Simulation summary

Vac$_{Al}^{0}$ (site 3 of 3) in Al$_6$Co$_2$Ni$_3$Ru (I4mm) (24 atoms/cell) was studied in LDA, where its mean density of states in a window of roughly ±0.4 eV centred on E$_F$ equals 0.519 states/eV per atom, its total magnetic moment per cell equals 0.002 Bohr magnetons and its largest on-site spin moment equals 0.001 Bohr magnetons.
Al$_{Zn}$ in Hf$_2$Rh$_4$ScZn (R$\bar{3}$m) (1 of 4 replaced) was studied in GGA-PBEsol, where its mean density of states in a window of roughly ±0.4 eV centred on E$_F$ equals 0.593 states/eV per atom.
Within GGA-PBEsol, Vac$_{Ga}^{0}$ in FeGaInO$_4$ (Imma) (28 atoms/cell) is found to have a mean density of states in a window of roughly ±0.4 eV centred on E$_F$ of 0.299 states/eV per atom, an electron spin polarization in an energy window around E$_F$ of -44.02 %, a total magnetic moment per cell of 18.93 Bohr magnetons and a largest on-site spin moment of 3.756 Bohr magnetons.
Within GGA-PBEsol, a neutral Cu vacancy in Ni7Cu2 (P-31m) (27-atom cell) is found to have a mean density of states in a window of roughly ±0.4 eV centred on E$_F$ of 1.505 states/eV per atom, an electron spin polarization in an energy window around E$_F$ of -54.15 %, a total magnetic moment per cell of 11.23 Bohr magnetons and a largest on-site spin moment of 0.630 Bohr magnetons.
P$_{N}$ in LaNRh$_2$Si$_2$ (I4/mmm) (1 of 5 replaced) was studied in HSE, where its mean density of states in a window of roughly ±0.4 eV centred on E$_F$ equals 0.277 states/eV per atom.
A neutral Ge vacancy in La2Rh3Ge (P63/mmc) (36-atom cell) was studied in r2SCAN+SOC, where its mean density of states in a window of roughly ±0.4 eV centred on E$_F$ equals 0.602 states/eV per atom.
Within HSE, As$_5$Cu$_8$La$_4$P (C2) (remark: doubtful: the cells may differ in a second way, such as a distortion that only some of them made, so their differences needn't come from the stated change) is found to have a mean density of states in a window of roughly ±0.4 eV centred on E$_F$ of 0.330 states/eV per atom.
La2NTe (Cccm) was studied in BEEF-vdW, where its mean density of states in a window of roughly ±0.4 eV centred on E$_F$ equals 0.547 states/eV per atom.
Within HSE, CuInPd$_2$ (P3m1) is found to have a mean density of states in a window of roughly ±0.4 eV centred on E$_F$ of 0.343 states/eV per atom.
SnGeTe3 (P-31m) was studied in optB86b-vdW, where its mean density of states in a window of roughly ±0.4 eV centred on E$_F$ equals 0.361 states/eV per atom.
Within HSE, Au$_{Ni}$ in L12 GeNi$_3$ (16.7% Au-doped) is found to have a mean density of states in a window of roughly ±0.4 eV centred on E$_F$ of 0.343 states/eV per atom.
Within N12, H$_{i}^{0}$ in Au$_3$Pd$_{12}$Sb (P4/mmm) (32 atoms/cell) is found to have a mean density of states in a window of roughly ±0.4 eV centred on E$_F$ of 1.014 states/eV per atom.